Simulation summary

KLiPu2O4 (Cmcm) / r2SCAN meta-GGA / conduction-band effective mass along a 0.99 m_0 / effective electron mass in the b direction 2.4 m_0 / effective mass of electrons along the crystallographic c axis 17 m_0
C$_{18}$H$_{10}$F$_{12}$I$_{2}$N$_{2}$ (P$\bar{1}$) / r2SCAN+rVV10 / effective electron mass at 14° to the [1$\bar{1}$0] direction 2.0 m_0 / effective electron mass at 16° to the [110] direction 9.8 m_0